Simulation summary

Compound & Symmetry & Case & Method & Remark & Result \\
\hline
γ-copper molybdate & P$\bar{1}$ & Ag replacing Cu (AgCu) (site 2 of 3), 1-in-6 replacement & r²SCAN+rVV10 & - & net spin moment of the cell 4 μB; largest spin moment on one atom 0.688 μB \\
Ag$_{10}$MgSc & Imm2 & - & DFT-r2SCAN & - & density of states within about 0.4 eV of the Fermi level 0.390 states/eV per atom; energy of mixing from ScAg5 and MgAg5 in the P-62m structure 8.631 meV/atom \\
L21 GaNi$_{2}$Zr(110) slab & - & film 10.7 angstroms in thickness & DFT-PBEsol & - & density of states within about 0.2 eV of the Fermi level 0.657 states/eV per atom \\
CdHg$_{2}$Se$_{5}$Zn$_{2}$(100) slab & Imm2 & film 8.3 angstroms in thickness & DFT-r2SCAN & - & surface energy 0.28 J/m² \\
Cs$_{2}$I$_{6}$ScTl & R$\bar{3}$ & Br replacing I (BrI), 1-in-18 replacement & HLE17 & - & calculated widest gap near the Fermi level 2.391 eV; calculated gap between filled and empty levels 2.391 eV \\
In8PAs6Sb & Fmm2 & neutral In vacancy (next to 4 As), 32-atom cell & r²SCAN+D3(BJ)-ATM & - & calculated widest gap near the Fermi level 0.317 eV; calculated gap between filled and empty levels 0.000 eV \\
NbMn2 & P63/mmc & neutral Mn vacancy (site 1 of 2), 36-atom cell, Nb-rich & DFT-HSE06 & doubtful: it includes the strain energy of another functional's geometry & formation energy 2.14 eV \\
La$_{5}$Ru$_{2}$ & P$\bar{1}$ & Au replacing Ru (AuRu), 1-in-8 replacement & DFT-r2SCAN & - & lattice constant a 6.848 Å; lattice constant b 7.350 Å; lattice constant c 9.158 Å; mean distance from the doped site to its 7 nearest neighbours 3.154 Å; change in volume per atom 1.430 % \\
Au$_{3}$In & Pm$\bar{3}$m & neutral vacancy on the In sublattice (VIn), cell size N$_{atoms}$ = 32 & DFT (LDA) & doubtful & density of states within about 0.4 eV of the Fermi level 0.317 states/eV per atom \\
Cu$_{5}$Zr & P6/mmm & Mo replacing Zr (MoZr), 1-in-6 replacement & optB88-vdW & - & density of states within about 0.4 eV of the Fermi level 0.697 states/eV per atom \\
HfZr2NbN4 & P2/m & Cl substituting for N (next to 2 Hf, 1 Nb and 3 Zr), 1 in 16 & DFT-PBEsol & doubtful: two programs disagree under PBEsol & substitution energy 4.34 eV \\
rock-salt tin telluride & Fm$\bar{3}$m & Mn replacing Sn (MnSn), 1-in-16 replacement & r²SCAN+rVV10 & - & net spin moment of the cell 5 μB; largest spin moment on one atom 4.601 μB \\
Cd5SSeTe3 & Cm & (010) surface, 8.9 Å film & DFT-HSE06 & - & surface energy 0.24 J/m² \\
C40 VSi2 & P6222 & - & DFT (LDA) & - & density of states within about 0.4 eV of the Fermi level 0.468 states/eV per atom \\
CrIrNi & - & film, in (010) orientation,, around 8 Å in thickness, indices relative to the ordered structure's axes, outermost Cr exchanged for W & HISS & - & calculated band gap 0.00 eV \\
La3Pd2Ag & R-3c & neutral La vacancy, 24-atom cell & r²SCAN+D3(BJ)-ATM & - & density of states within about 0.4 eV of the Fermi level 0.835 states/eV per atom \\
AgCd2AlS4 & I-42m & - & DFT (LDA) & - & mean electron effective mass 0.15 electron masses \\
Hf$_{2}$S$_{4}$Te$_{2}$V & - & ultrathin sheet & DFT-r2SCAN & - & lattice constant a 3.554 Å; lattice constant b 19.43 Å; height between the outermost atoms 3.693 Å \\
C$_{3}$Si$_{2}$W(010) slab & Imm2 & film 19.1 angstroms in thickness & DFT-r2SCAN & - & work function 5.33 eV \\
Co$_{3}$Ni$_{8}$ & C2/m & - & EAM (force field) & - & volume 11.6 Å³ per atom \\
Co$_{6}$CuTi$_{5}$ & Immm & - & PET-OMat-S (machine-learned potential) & without LO-TO splitting & highest zone-center phonon frequency 296 cm⁻¹ \\
stannite-type silver zinc tin sulfide & - & - & MS-PBEl & - & volume 23.4 Å³ per atom \\
CsMgBi & P4/nmm & - & HSE12s & - & calculated band gap 1.05 eV \\
InSbTe2 & R3m & - & DFT-PBEsol & - & bulk modulus 34 GPa \\
Rh$_{5}$TiZn$_{2}$ & I4/mmm & - & MACE-MPA-0 (machine-learned potential) & - & elastic constant C44 111.1 GPa; Poisson's ratio (Hill average) 0.315; longitudinal speed of sound in a polycrystal 5.354 km/s; transverse speed of sound in a polycrystal 2.782 km/s; elastic Debye temperature 382.9 K \\
HfSi$_{2}$Ta$_{2}$W & Fmm2 & Ge replacing Si (GeSi), 1-in-12 replacement & rMS-RPBEl & - & density of states within about 0.4 eV of the Fermi level 0.596 states/eV per atom \\
AuIn$_{2}$Pd$_{8}$(001) slab & C2/m & film 6.0 angstroms in thickness & DFT-r2SCAN & - & calculated band gap 0.00 eV \\
Sc4Au2CuGa & R-3m & (11-20) surface, 9.4 Å film & DFT-HSE06 & doubtful: it includes the strain energy of another functional's geometry & surface energy 1.24 J/m² \\
NbOCl2Br & C2 & - & HSE06+D3(BJ) & - & calculated widest gap near the Fermi level 3.472 eV; calculated gap between filled and empty levels 3.472 eV \\
Au$_{2}$InSn & R3m & - & DFT-PBEsol & - & density of states within about 0.2 eV of the Fermi level 0.377 states/eV per atom; mean Fermi velocity 10.29 10⁵ m/s; shear modulus (Hill average) 8.54 GPa; Young's modulus (Hill average) 24.66 GPa; elastic constant C11 79.33 GPa; elastic constant C12 72.99 GPa \\
ScInAlN3 & P2/m & Si substituting for Al, 1 in 4 & DFT-r2SCAN & - & lattice constant a 5.519 Å; lattice constant b 3.197 Å; lattice constant c 7.759 Å; mean distance from the doped site to its 6 nearest neighbours 2.122 Å; change in volume per atom 5.143 % \\
CdHg$_{2}$S$_{4}$Zn(100) slab & I$\bar{4}$2m & film 5.7 angstroms in thickness & HISS+SOC & - & calculated band gap 2.55 eV \\